* hydroxylated (101) face of α-cristobalite (SiO₂) bearing 4.9 Q³ silanols per nm², etch step (*O)2(*S)SiF + H(g) → (*O)2SiHF + *S• (H• breaking the Si-S back bond, from the Si side; S in place of one of the site's O neighbours), 1.63 nm² cell: RPBE//r2SCAN+rVV10 (remark: r2SCAN+rVV10 missed its lab check on barriers; a lower path may exist; semilocal DFT tends to lower or remove radicals' barriers) activation barrier relative to the adsorbed reactants 0.40 eV, E(TS) − E(separated reactants) 0.48 eV, backward barrier 0.05 eV, overall barrier height (largest energy of any state relative to any preceding state) 0.48 eV
* otherwise clean GaAs(110), reaction H* + H* → H2(g) (recombinative desorption) at two bonded surface atoms (Ga-H and N-H), 1.35 nm² cell: HSE06-D3(BJ)//r2SCAN+rVV10 (remark: r2SCAN+rVV10 missed its lab check on barriers) activation energy 2.03 eV, reverse barrier height with respect to the products in their adsorbed state 0.88 eV
* a-Si₃N₄ with 4.3 NH₂/nm² and 4.3 NH/nm², etch step (*N)2(*NH)Si(NH2) + HF(g) + HF(g) → (*N)(*NH)SiF(NH2) + *NH + HF(g) (HF breaking the Si-N back bond (to *N), with a second HF as the proton's relay), at the Si that starts bonded to N at 1.71, N at 1.71, N at 1.81 and N at 1.85 Å, whose 1.81 Å bond breaks, 1.16 nm² cell: r2SCAN+rVV10 (remark: this method missed its lab check on barriers; a higher saddle may lie on the way; a proton is already shared or passed in the adsorbed state; its edge-sharing tetrahedra may be unusually reactive; one patch of a glass that a learned potential made; one site of one small amorphous model; the surface is metastable, as it has a lower form) activation barrier relative to the adsorbed reactants 1.61 eV
* (111) surface of germanium with one Cl atop every top-layer Ge atom, etch step (*Ge)GeCl3 + *Ge-Cl → *Ge-*Ge + GeCl4(g), where the two that stay were already bonded before the step (GeCl4 leaving, with a neighbour's Cl; once the site has reacted with 2 HCl), 1.25 nm² cell: rev-vdW-DF2//r2SCAN+rVV10 (remark: r2SCAN+rVV10 missed its lab check on barriers; includes the strain of a crowded layer; its electronic state is in doubt) activation energy 0.11 eV, highest overall barrier between any state and a later state, with the desorption step counted 0.31 eV